At the r2SCAN+rVV10 level, the reaction O-H* + Ru(tmm)(CO)3 → O-Ru(CO)3(tmm·H)* (Ru(tmm)(CO)3 = tricarbonyl(trimethylenemethane)ruthenium) on Si-OH/Ge-H-terminated Si0.5Ge0.5(100), every dimer having OH on its Si and H on its Ge, on alternate sides of the row (lateral cell area: 1.22 nm²) (remark: one random arrangement of the alloy; the saddle covers only part of the step; the saddle may be that of another motion) shows a dTS(H–C) of the bond formed in the reaction of 1.86 angstrom, a dTS(Ru–O) of the bond formed in the reaction of 2.64 angstrom, a dTS(O–H) of the bond cleaved in the reaction of 0.99 angstrom, a lower bound on the imaginary frequency of the transition state of 65 cm-1 and a zero-point energy difference between the transition state and the separated reactants of -0.02 eV. At the transition-state theory on r2SCAN+rVV10 level, the reaction HfCl4 → HfCl3* + Cl* at a full inhibitor layer of phenylphosphonic acid (bound by PhPO3H2 → PC6H6O3* + ½ H2; 2.0 per nm²) on bare W(110) surface (A = 1.48 nm², P = 10 Pa) (remark: not checked against measurements; with estimated vibrations) shows a log10 of the attempt frequency for reaction from the adsorbed state in s⁻¹ at 250 °C of 13.1 and a log10 of the forward rate constant from the adsorbed state (s⁻¹) at 250 °C of 6.3. According to transition-state theory on optB88-vdW//r2SCAN+rVV10, the reaction [C6H5N]H* + Ru(EtCp)2 → [C6H5N]Ru(EtCp)* + EtCpH (Ru(EtCp)2 = bis(ethylcyclopentadienyl)ruthenium) at a full inhibitor layer of aniline (bound by aniline → C6H6N* + ½ H2; 3.3 per nm²) on bare Ru(10-10) (0.92 nm² cell, gas at 10 Pa) (remark: not checked against measurements; a spectator ligand has slipped on or left its metal; an unconfirmed saddle; crowded by its periodic images; its electronic state is in doubt; r2SCAN+rVV10's magnetism here may be an artefact; with estimated vibrations) has a log10 of the forward rate constant from the adsorbed state (s⁻¹) at 250 °C of -15.3. According to transition-state theory on r2SCAN+rVV10, Mo(CO)6 adsorbed on a full inhibitor layer of butanal (bound by butanal → C4H7O* + ½ H2; 5.6 per nm²), less one molecule per cell, on clean TiN (100) facet (lateral cell area: 1.78 nm²) (remark: not checked against measurements; with estimated vibrations) has an Arrhenius activation energy Ea,des for desorption of the intact molecule, T = 250 °C of 0.45 eV, a log10 of the prefactor of molecular desorption in s⁻¹ at 250 °C of 16.4, a base-10 logarithm of the rate constant for desorption of the intact molecule in s⁻¹ at 150 °C of 11.0, a base-10 logarithm of the rate constant for desorption of the intact molecule in s⁻¹ at 250 °C of 12.0 and a base-10 logarithm of the rate constant for desorption of the intact molecule in s⁻¹ at 350 °C of 12.7. At the r2SCAN+rVV10 level, MoCl5 adsorbed on a full inhibitor layer of (dimethylamino)trimethylsilane (bound by SiMe3(NMe2) → SiC3H9* + C2H6N*; 1.1 per nm²) on Mo(110) surface covered by half a monolayer of oxygen on triply coordinated sites in a (2×1) pattern (lateral cell area: 1.82 nm²) (remark: not checked against measurements) shows a non-dissociative adsorption energy (negative if bound) of -3.04 eV. At the transition-state theory on r2SCAN+rVV10 (no better than guessing on published processes) level, the initial uptake of bis(ethylcyclopentadienyl)ruthenium with no inhibitor on Cu(100) (bare) versus SiOCH, represented by methylated amorphous SiO2 with 2.8 Si–CH3 and 1.4 OH per nm² (precursor supplied at 10 Pa) (remark: this method missed its lab check on sticking probabilities; first steps on ideal surfaces, not a film's selectivity; one patch of a glass that a learned potential made; the slab may have a lower form; this approach missed its lab check on selectivity; uptake on Cu(100) may be too high; uptake on SiOCH may be too high) shows a base-10 logarithm of the uptake rate on Cu(100) relative to SiOCH at 250 °C of 16.3 and a base-10 logarithm of the uptake rate on Cu(100) relative to SiOCH at 350 °C of 12.9. According to transition-state theory on optB88-vdW//r2SCAN+rVV10, the reaction Mo(NtBu)2(NMe2)* + H2 → MoH(NtBu)2* + HNMe2 (with further changes of bonds) on a-TiO2 (4.1 OH/nm²) after the reaction O-H* + Mo(NtBu)2(NMe2)2 → O-Mo(NtBu)2(NMe2)* + HNMe2 (A = 1.46 nm², P = 10 Pa) (remark: not checked against measurements; one patch of a glass that a learned potential made; other bonds change too; the precursor's own reaction is doubtful) has a log10 of net reaction events per site per second at 150 °C, disregarding competing reactions of -3.2, a log10 of net reaction events per site per second at 250 °C, disregarding competing reactions of -2.2, a log10 of net reaction events per site per second at 350 °C, disregarding competing reactions of -1.6 and a log10 of net reaction events per site per second at 450 °C, disregarding competing reactions of -1.1. At the r2SCAN+rVV10 level, dicarbonyl(cyclopentadienyl)(ethyl)ruthenium adsorbed on a full inhibitor layer of bis(dimethylamino)dimethylsilane (bound by SiMe2(NMe2)2 + H* → SiC4H12N* + C2H7N; 2.1 per nm²), less one molecule per cell, on amorphous SiO2 with 4.1 OH/nm² (lateral cell area: 1.45 nm²) (remark: not checked against measurements; one patch of a glass that a learned potential made; the reference layer relaxed to a lower form; the slab has a lower form) shows a non-dissociative adsorption energy (negative if bound) of -0.77 eV. At the transition-state theory on ωB97M-V//r2SCAN+rVV10 level, H2O adsorbed on a full inhibitor layer of butylphosphonic acid (bound by BuPO3H2 + H* → PC4H10O3* + H2; 5.1 per nm²) on Si(100)-2×1:H, with a single H on every dimer atom (A = 1.18 nm², P = 10 Pa) (remark: r2SCAN+rVV10 missed its lab check on layers' densities and losses) shows a log10 θeq of the intact molecule at 250 °C, neglecting reactions of -8.0. At the transition-state theory on ωB97M-V//r2SCAN+rVV10 level, the reaction Mo(NMe2)3* + H2 → MoH(NMe2)2* + HNMe2 on surface product of Mo(NMe2)4 + O-H* → O-Mo(NMe2)3* + NHMe2 on a-HfO2 with 6.7 OH sites per square nanometer (A = 1.19 nm², P = 10 Pa) (remark: not checked against measurements; one patch of a glass that a learned potential made; the precursor's own reaction is doubtful) shows a log10 of net reaction events per site per second at 150 °C, disregarding competing reactions of -6.1, a log10 of net reaction events per site per second at 250 °C, disregarding competing reactions of -4.4, a log10 of net reaction events per site per second at 350 °C, disregarding competing reactions of -3.2 and a log10 of net reaction events per site per second at 450 °C, disregarding competing reactions of -2.4. According to rev-vdW-DF2//r2SCAN+rVV10, the reaction O-H* + Ru(tmm)(CO)3 → O-Ru(CO)3(tmm·H)* (Ru(tmm)(CO)3 = tricarbonyl(trimethylenemethane)ruthenium) at a full inhibitor layer of ethanol (bound by EtOH + OH* → C2H5O* + H2O; 3.4 per nm²), less one molecule per cell, on Mo native oxide, modeled as a-MoO3 with 4.1 OH/nm² (lateral cell area: 1.46 nm²) (remark: not checked against measurements; a higher saddle may lie on the way; a structure isn't fully relaxed; from a constrained structure, not a true saddle; one patch of a glass that a learned potential made) has a transition-state energy relative to the separated reactants of 0.13 eV, a reaction barrier from the adsorbed state of 0.69 eV and a ΔETS, inhibited minus uninhibited surface, each at its best site of -0.05 eV. According to optB88-vdW//r2SCAN+rVV10, the reaction O-H* + MoCl5 → O-MoCl4* + HCl at a full inhibitor layer of benzoic acid (bound by PhCOOH + OH* → C7H5O2* + H2O; 4.5 per nm²), less one molecule per cell, on amorphous Al2O3 with 7.2 OH/nm² (lateral cell area: 1.11 nm²) (remark: not checked against measurements; an unconfirmed saddle; one patch of a glass that a learned potential made; other bonds change too; the slab has a lower form) has a transition-state energy relative to the separated reactants of -0.23 eV, a reaction barrier from the adsorbed state of 0.74 eV and a ΔETS, inhibited minus uninhibited surface, each at its best site of 1.00 eV. At the transition-state theory on r2SCAN+rVV10 (no better than guessing on published processes) level, the initial uptake of (cyclopentadienyl)tris(dimethylamido)hafnium with no inhibitor on bare Cu(111) versus 4H-SiC(0001), with one H on each top Si atom (precursor at 10 Pa) (remark: this method missed its lab check on sticking probabilities; first steps on ideal surfaces, not a film's selectivity; this approach missed its lab check on selectivity; uptake on Cu(111) may be too high; uptake on H-terminated SiC is rough) shows a decadic logarithm of the precursor uptake rate on Cu(111) divided by that on H-terminated SiC at 150 °C of 24.2, a decadic logarithm of the precursor uptake rate on Cu(111) divided by that on H-terminated SiC at 250 °C of 21.0 and a decadic logarithm of the precursor uptake rate on Cu(111) divided by that on H-terminated SiC at 350 °C of 18.3. At the ωB97M-V//r2SCAN+rVV10 level, the reaction O-H* + HfCl4 → O-HfCl3* + HCl at a full inhibitor layer of aniline (bound by aniline + OH* → C6H6N* + H2O; 3.3 per nm²), less one molecule per cell, on hydroxylated hexagonal La2O3(0001) (10.0 OH/nm²) (lateral cell area: 1.20 nm²) (remark: not checked against measurements; the slab has a lower form; the surface has many forms, and lower ones may exist) shows a net reaction energy with reactants and products at infinite separation of -1.70 eV. At the r2SCAN+rVV10 level, the reaction Ru(EtCp)* + H2 → RuH* + EtCpH on a-Ta2O5 at 4.7 OH nm⁻² with surface-bound O-Ru(EtCp)* from the Ru(EtCp)(dmpd) + O-H* ligand-exchange step with Hdmpd elimination (lateral cell area: 1.27 nm²) (remark: not checked against measurements; from a constrained structure, not a true saddle; one patch of a glass that a learned potential made; the precursor's own reaction is doubtful; the slab has a lower form) shows a transition-state energy relative to the separated reactants of 0.31 eV. According to r2SCAN+rVV10, the reaction Ru(tmm)(CO)3 → Ru(tmm)(CO)2* + CO (Ru(tmm)(CO)3 = tricarbonyl(trimethylenemethane)ruthenium) on hydroxylated rutile SnO2(110), with 4.7 terminal OH and 4.7 bridging OH per nm² (1.29 nm² cell) (remark: sensitive to the slab's thickness) has a dTS(Ru–O) of the bond formed in the reaction of 2.69 angstrom, a dTS(Ru–C) of the bond cleaved in the reaction of 2.72 angstrom, a lower bound on the imaginary frequency of the transition state of 108 cm-1 and a zero-point energy difference between the transition state and the separated reactants of -0.04 eV.